- diamond cubic Si, Naᵢ, global-minimum configuration found for each charge state: DD-r2SCAN isotropic elastic dipole in charge state +1 with the Fermi level at the VBM (positive for lattice expansion) 9.0 eV